When TaHf7N4 (P3m1) (+1.6% biaxial strain in the (0001) plane, other dimensions held) is calculated with DFT (PBEsol), the density of states within about 0.4 eV of the Fermi level is 0.595 states/eV per atom, the energy relative to the unstrained cell is 10.72 meV/atom and the mean in-plane stress, positive in tension is 7.014 GPa.
When PuCo3 (R-3m) is calculated with DFT (LDA) (remark: doubtful), the density of states within about 0.4 eV of the Fermi level is 2.076 states/eV per atom, the spin polarisation near the Fermi level is 67.12 % and the largest spin moment on one atom is 4.430 μB.
We ran DFT (PBEsol) on FeSi5 (I4/mcm) (-2% biaxial strain in the (001) plane) and found that its density of states within about 0.4 eV of the Fermi level is 0.499 states/eV per atom, its energy relative to the unstrained cell is 11.04 meV/atom and its mean in-plane stress, positive in tension is -7.012 GPa.
We ran BEEF-vdW on Ba3CaSn2O9 (P-3m1) and found that its density of states within about 0.4 eV of the Fermi level is 0.840 states/eV per atom.
We ran r2SCAN-L on B13O2 (R-3m) (remark: doubtful: the average over energy may be far from the value at the Fermi level itself, and can even change the other way) and found that its density of states within about 0.4 eV of the Fermi level is 0.183 states/eV per atom.
We ran DFT (r2SCAN) on HfZr2TiN4 (Fmmm) and found that its density of states within about 0.4 eV of the Fermi level is 0.355 states/eV per atom and its energy relative to the Pmmm order is -9.673 meV/atom.
When Ba6Ni5S15 (R32) is calculated with SCAN+rVV10, the density of states within about 0.4 eV of the Fermi level is 0.565 states/eV per atom.
When Sc9Al3N2 (P-3m1) is calculated with DFT (PBEsol), the density of states within about 0.4 eV of the Fermi level is 0.755 states/eV per atom.
When VMn3Pd12 (P4/mmm) is calculated with DFT (r2SCAN), the density of states within about 0.4 eV of the Fermi level is 0.820 states/eV per atom, the spin polarisation near the Fermi level is 3.01 % and the largest spin moment on one atom is 4.174 μB.
We ran DFT (r2SCAN) on Cu3IrIn8 (Pm-3m) (at 3 GPa) (remark: doubtful) and found that its density of states within about 0.4 eV of the Fermi level is 0.392 states/eV per atom.
When Sc7Ni2Te2 (Imm2) (-1.5% uniaxial strain along [100]) is calculated with DFT (LDA), the density of states within about 0.4 eV of the Fermi level is 0.956 states/eV per atom.
We ran DFT (r2SCAN) on MnAl2Ge (Cmcm) (spins ferromagnetic) and found that its density of states within about 0.4 eV of the Fermi level is 0.233 states/eV per atom, its spin polarisation near the Fermi level is 15.31 % and its largest spin moment on one atom is 1.049 μB.
We ran DFT (LDA) on Ga2AlN2P (P63mc) (-4.5% uniaxial strain along [1-100]) and found that its density of states within about 0.4 eV of the Fermi level is 0.070 states/eV per atom.
We ran DFT (PBEsol) on Sc6As4TeS (C2/m) (+2% uniaxial strain along [001]) and found that its density of states within about 0.4 eV of the Fermi level is 0.349 states/eV per atom, its energy relative to the unstrained cell is 3.242 meV/atom and its uniaxial stress, positive in tension is 2.565 GPa.
We ran MVS on Nb3InO9 (P6mm) (on the lattice of W3InO9) and found that its density of states within about 0.4 eV of the Fermi level is 0.363 states/eV per atom.
When Ta6CrMo5 (Immm) (-1.5% biaxial strain in the (010) plane) is calculated with HSE12, the density of states within about 0.4 eV of the Fermi level is 0.606 states/eV per atom.